DFT results

| formula | case | theory | remark | ⁶⁷Zn isotropic hyperfine interaction A$_{iso}$ [MHz] | ⁶⁷Zn anisotropic hyperfine constant b (A∥ = a + 2b) [MHz] |
|---|---|---|---|---|---|
| wurtzite ZnO | Ag incorporated on the Zn sublattice (Ag$_{\mathrm{Zn}}$), charge +1, spin 1, about Cs symmetry, nucleus: Zn with 4 O at 1.95 to 2.02 Å, 3.42 Å from the atom with the most spin, mean of 3 alike | HSE06 | the isotropic part lacks core polarization | -4.99 | -0.50 |